Simulation summary

Crystal & Space group & System & Functional & Remark & Result \\
\hline
amorphous oxide with a metal composition of In:Ga:Zn = 1:1:4 & - & O atom (bonded to 1 Ga and 3 Zn; 2.98 Å from the defect) at interstitial H (charge -1; as H on metal; nearest metals Ga at 1.6 Å, In at 2.2 Å, Zn at 2.5 Å, In at 3.4 Å and Ga at 3.5 Å) & LAK on r2SCAN geometries & such values missed their lab check; a learned potential made the glass; usually not the lowest form at this charge; includes a lasting rearrangement of the glass & C_Q(¹⁷O) 2.23 MHz \\
Ru(0001) with 1 ML of H in fcc sites & - & C atom (in CH4, which has no bond to the surface; bonded to 4 H) of reacted AlMe2(OiPr) (split into C4H10AlO (on Ru) and CH4 (with H from the slab, with no bond to the surface)), at a coverage of 0.99/nm² & RPBE ΔSCF on r2SCAN+rVV10 geometries & its lab check passed, but had no case like this; other products may be lower; the hole is probably overscreened in this small cell & C 1s core-level binding energy relative to EF (calibrated against one experimental peak) 284.66 eV \\
wurtzite GaN with Sr on 4.17% of the cation sites and Zr on 4.17% of the cation sites & - & stress-free, one quasi-random Ga44Sr2Zr2N48 cell & hybrid DFT (HSE06) & this method missed its lab check & computed band gap (counting any defect levels) 2.9 eV \\
rock salt Al0.75Sc0.25N with Ti on 12.5% of the cation sites and compensating vacancies on 4.17% of the cation sites & - & stress-free, one quasi-random Al28Sc12Ti6N48 cell & HSE06 on r2SCAN+rVV10 geometries & not checked against measurements & valence band offset relative to the wurtzite phase (anion-aligned) 0.46 eV; lowest unoccupied level relative to that of the wurtzite phase, aligned at the anions -1.46 eV \\
ZnO & - & P on the Zn site (PZn), charge +3, atom: O with 1 P at 1.57 Å and 1 Zn at 2.25 Å, 1.6 Å from the defect & DFT (r2SCAN) & - & ground-state q_Bader(O) -1.49 e; shift in the QTAIM atomic charge of O from its value in the defect-free crystal -0.22 e \\
fragmentation of adsorbed Al(CH3)3F into Al(CH3)2F and CH3 adspecies on Al-terminated Al3Ta(110) & - & - & optB88-vdW//rev-vdW-DF2 & the same calculation in rev-vdW-DF2 missed its lab check & forward activation barrier from the adsorbed reactant 0.30 eV \\
cubic GaAs & No. 216 & [111] tensile deformation with full transverse and shear relaxation & DFT (r2SCAN) & - & elastic modulus E in the small-strain limit 140 GPa \\
one Na atom on free-standing monolayer h-BN with a 21.8° tilt boundary of pentagons and heptagons, with N-N bonds & - & - & RPBE on r2SCAN+rVV10 geometries & the same calculation in r2SCAN+rVV10 missed its lab check & binding strength at the deepest site, measured from the isolated atom (positive if bound) -0.03 eV; energy at the penetration transition state, referenced to the free atom 5.16 eV; ΔE_min (ref. adatom on pristine sheet) 0.01 eV; energy at the top of the pass-through path measured from the adatom state on the pristine monolayer 5.14 eV \\
tetragonal ZrO2 (P42/nmc) & - & epitaxially strained to the (101) plane of the polar phase at -3% biaxial strain, in its own lowest-energy orientation & DFT (LDA) & not checked against measurements & shortest pseudocubic lattice parameter 4.866 angstrom; pseudocubic lattice parameter bpc, with apc ≤ bpc ≤ cpc 5.060 angstrom; longest cell edge in the pseudocubic setting 5.127 angstrom \\
the gas-phase ligand exchange WCl5 + SiH2Cl2 → WHCl4 + SiHCl3 & - & - & ωB97X-D3(BJ) & - & length of the newly formed W–H bond in the first product 1.68 angstrom; MBO(W–H) for the new bond in the first product 0.93; first product's Hirshfeld charge on tungsten 0.49 e; Si-Cl distance (new bond, second product) 2.03 angstrom; Mayer bond order (MBO) of the newly formed Si–Cl bond in the second product 1.22; Si Hirshfeld charge (product 2) 0.35 e \\
oxygen interstitial (O_i) in low-density amorphous InGaZnO4, density 5.53 g/cc & - & at a site where it rests at charge 0 as a peroxide ion, with O bonded to Zn at 2.06 Å, Ga at 2.23 Å, In at 2.43 Å, and O bonded to Zn at 2.03 Å, In at 2.19 Å & hybrid DFT (HSE06) & a learned potential made the glass; not checked against measurements, and a related check on crystals missed; one site in one model & (0/2-) CTL above the VBM 1.76 eV \\
gaseous SiF(OH) & - & name: fluoro(hydroxo)silicon & ωB97X-D3(BJ) & - & harmonic wavenumber of normal mode 1 of 6 in order of increasing frequency 332 1/cm; harmonic wavenumber of normal mode 2 of 6 in order of increasing frequency 505 1/cm; harmonic wavenumber of normal mode 3 of 6 in order of increasing frequency 752 1/cm; harmonic wavenumber of normal mode 4 of 6 in order of increasing frequency 836 1/cm; harmonic wavenumber of normal mode 5 of 6 in order of increasing frequency 906 1/cm; harmonic wavenumber of normal mode 6 of 6 in order of increasing frequency 3863 1/cm \\
clean Cu(111) & - & RuO4 adsorbed on a full inhibitor layer of butanethiol (bound by BuSH → C4H9S* + ½ H2; 6.1 per nm²), less one molecule per cell,, at a gas pressure of 10 Pa, in a 1.48 nm² simulation cell & transition-state theory on r2SCAN+rVV10 & not checked against measurements; with estimated vibrations & log10 of the equilibrium site occupancy (fraction of sites) by the intact molecule at 250 °C, neglecting reactions 0.0 \\
As dangling bond (back-bonded to two Ga and one In) with added H near the Al2O3/In0.5Ga0.5As(110) interface & - & depth 1.0 Å in In0.5Ga0.5As, interface 2 = lower (110) In0.5Ga0.5As face meeting Al2O3 & DFT (r2SCAN) & one site in one model; a lower structure may be missing; not checked against measurements & ΔE(passivation) with H2 molecules as the source or sink of atoms, for εF at midgap in In0.5Ga0.5As (negative values exothermic) 0.17 eV \\
interstitial chlorine in amorphous indium gallium zinc oxide (In:Ga:Zn = 1:3:6) & - & vs. ½Cl2, Fermi level set to the CB edge, relaxed site structure for q = -1: twofold-coordinated chloride, r(Cl–Zn) = 2.36 Å and 2.51 Å & hybrid DFT (HSE06) & a learned potential made the glass; not checked against measurements; one site in one model & energy of formation for charge state -1 -1.47 eV \\
YAl & Pm-3m & r2SCAN structure & r2SCAN + spin-orbit coupling + Boltzmann transport with a constant mean free path & the same calculation in r2SCAN missed its lab check & ordinary Hall effect (OHE) coefficient at 295 K (weak field, negative for electrons) -4.34 ×10⁻¹⁰ m³/C \\
the aqueous oxidation of the Si-As bond of Si(OH)3-AsH2 (a cluster model of arsenic-doped silicon) by peracetic acid & - & 3 further explicit waters, etchant at 1 mol/L, multistep oxidation & PBE0-D3(BJ)/SMD//B3LYP-D4 & this method missed its lab check & relative Gibbs energy of the post-reaction complex (25 °C, separated reactants as zero) -373.1 kJ mol⁻¹ \\
cubic Si & No. 227 & indium replacing silicon at the Frank partial dislocation bordering an inserted extra plane, Burgers vector 1/3⟨111⟩, line along ⟨110⟩, fault plane (111), core structure: 5/7 ring, with every atom fourfold, one defect per 15.4 Å of line & HSE06 on r2SCAN geometries & not checked against measurements & most stable charge state at the dislocation core with the Fermi level at mid-gap -1 e; most stable charge state in the bulk with the Fermi level at mid-gap -1 e; charge transition level ε(+1/-1) at the dislocation core, relative to the bulk VBM 0.55 eV; charge transition level ε(0/-1) in the bulk, relative to the VBM 0.13 eV \\
polar orthorhombic (Pca21) ZrO2 with Bi on 6.25% of the cation sites and compensating vacancies on 1.56% of the O sites & - & stress-free, one quasi-random Zr30Bi2O63 cell & DFT (r2SCAN) & not checked against measurements & lattice parameter a 5.320 angstrom; unit-cell dimension along the b axis 5.089 angstrom; lattice constant c 5.130 angstrom \\
monoclinic Ga2O3 & - & Re on the Ga site (ReGa), charge-state-specific ground-state geometry & hybrid DFT (HSE06) & the supercell may bias an open shell's anisotropy; not checked against measurements & ∂E^f/∂ε_biax, (001) plane, tensile ε > 0, q = +3, EF = VBM -76 meV/%; strain coefficient of the formation energy for uniaxial stress along [100], tension positive, charge state q = +3, EF = VBM 32 meV/% \\
amorphous ternary oxide containing gallium and zinc in a mole ratio of 1 to 5 & - & H atom (neighbours Zn at 1.72 Å (which has 3 O); nearest O at 2.41 and 2.43 Å) with the most spin in its sphere at an O vacancy holding two H (charge +1; as two H on metals; the missing O was bonded to 2 Ga and 1 Zn; nearest metals Ga at 1.7 Å, Zn at 1.8 Å, Ga at 2.9 Å, Zn at 3.5 Å and Zn at 3.5 Å) & LAK on r2SCAN geometries & a learned potential made the glass; this form is never the stable one in HSE06 & ¹H a_iso 813 MHz; ¹H HFCC (smallest-magnitude principal component) 812 MHz; principal hyperfine parameter Aii of ¹H (second largest in magnitude) 813 MHz; ¹H hyperfine interaction along the principal axis of strongest coupling 815 MHz \\
HfO2:Mg (Pca2₁, 3.12% cation-site substitution, 1.56% of O sites vacant for charge balance) & - & (001) film, +1% biaxial strain, Hf31MgO63 SQS cell, homogeneous polarization switching with polar and spacer layers interchanged & DFT-PBEsol & the same calculation in r2SCAN+rVV10 missed its lab check; real films switch at far lower fields & intrinsic Ec from the steepest slope of the path (forward) 26.2 MV/cm; backward intrinsic coercive field (maximum-slope estimate from the switching path) 28.2 MV/cm \\
hydrolytic cleavage of the scandium–oxygen bond of the Sc2O3 model compound ScF2(H2O)-OSc(OH)2(H2O) by H3O⁺ in aqueous acid & - & 3 additional explicit water molecules, 1 M etchant, hydrolysis & LC-ωPBE-D3(BJ)/SMD//B3LYP-D4 & this method missed its lab check; the metal has fewer neighbors than in many solids, so may react far more easily than its film; the metal may hold too few waters; ωB97M-V's barriers on metals are below measured ones; forms with a further bridge, which can be much lower, were left out & ΔG‡ at 25 °C (maximum rise in G from the reactants or any prior minimum) 51.7 kJ mol⁻¹; log10 of the reaction rate per bond in 1/s from the Eyring equation at 25 °C with 1 M etchant 3.7 \\
2H-MoS2 & No. 194 & Rh on the Mo site (RhMo) & hybrid DFT (HSE06) & - & d_min(Rh–S), q = +1 2.32 angstrom; off-center distance of the Rh dopant, charge state +1 0.27 angstrom; d_min(Rh–S), q = 0 2.26 angstrom; off-center distance of the Rh dopant, charge state 0 0.48 angstrom; d_min(Rh–S), q = -1 2.27 angstrom; off-center distance of the Rh dopant, charge state -1 0.55 angstrom \\
4H-SiC & - & Gd on the Si site (GdSi), substitutional site 2a, coordination number 4 with C ligands, mean bond length at the site 1.88 Å & hybrid DFT (HSE06) & not checked against measurements & PL band width W(300 K) for electron capture by the 0 state 0.49 eV \\
an O vacancy near the interface of amorphous ZrO2 on amorphous Al2O3 & - & 1.7 Å into the amorphous ZrO2 from interface 2, at a site bonded to 1 Al + 2 Zr & HISS & one site in one model; a nearby site is lower; a lower state of another sort isn't counted; includes a wider rearrangement of the stack; the carrier is trapped on other atoms nearby; not converged with the cell's size; a lower structure may be missing; the same calculation in HSE06 missed its lab check & defect effective U parameter centered on charge state +1 0.94 eV \\
the aqueous cleavage of the Si-N bond of Si(NH2)2(OH)-NHSiH3 (a cluster model of silicon nitride) by H2O2 (keeping its O-O bond) & - & 3 further explicit waters, etchant at 1 mol/L, associative path & B3LYP-D4/C-PCM & this method missed its lab check; ωB97M-V's Si-N barriers are far below those from measured etch rates & rise in G at 25 °C evaluated between the same two points as the ωB97M-V barrier 59.9 kJ mol⁻¹ \\
loss of one H atom from adsorbed CHNH to the Ni(111) surface, leaving HCN* and H* & - & - & harmonic transition-state theory on rev-vdW-DF2 & this method missed its lab check on barriers & log10 kf(200 °C) in s⁻¹ 3.0; log10 kf(300 °C) in s⁻¹ 4.9; log10 kf(400 °C) in s⁻¹ 6.2; log10 of the backward rate constant in site⁻¹ s⁻¹ at 300 °C and unit coverages 1.5 \\
hexagonal Ni2Ge & No. 194 & r2SCAN lattice parameters and atomic positions & hybrid DFT (HSE06) & the lattice has imaginary phonons at 295 K in one or more functionals & mean Fermi velocity vF 7.13 ×10⁵ m/s \\
the gas-phase reaction Hf(NMe2)2(OH)2 → Hf(NMe2)2(OH) + OH & - & - & a collision-limit estimate on PBE0-D3(BJ) & not checked against measurements & log₁₀ of the upper-bound high-pressure-limit rate coefficient in s⁻¹ at 200 °C -40.8; log₁₀ of the upper-bound high-pressure-limit rate coefficient in s⁻¹ at 300 °C -30.7; log₁₀ of the upper-bound high-pressure-limit rate coefficient in s⁻¹ at 400 °C -23.6 \\
orthorhombic TaRuTe4 & No. 31 & r2SCAN-relaxed structure, a < b < c & r2SCAN + spin-orbit coupling & without dispersion, so weakly bound layers or chains may lie too far apart & ρλ along the a axis at constant λ 22.6 ×10⁻¹⁶ Ω m²; (ρ₀λ)_b, constant mean free path 140 ×10⁻¹⁶ Ω m²; resistivity–mean free path product for transport along c, constant-λ approximation 249 ×10⁻¹⁶ Ω m²; product of bulk resistivity and electron mean free path ρ0λ (constant λ, conductivity averaged over directions) 54.2 ×10⁻¹⁶ Ω m² \\
the gas-phase reaction Co(tmeda)Cl2 → Co(CH3N(CH2)CH2CH2N(CH3)CH3)Cl + HCl & - & tmeda: tetramethylethylenediamine & ωB97M(2)//ωB97M-V & the same calculation in ωB97M-V missed its lab check on main-group barriers; the saddle lies below the separated products; a bond opens before this saddle, over an unknown barrier & single-step activation enthalpy at 298 K 232.7 kJ mol⁻¹ \\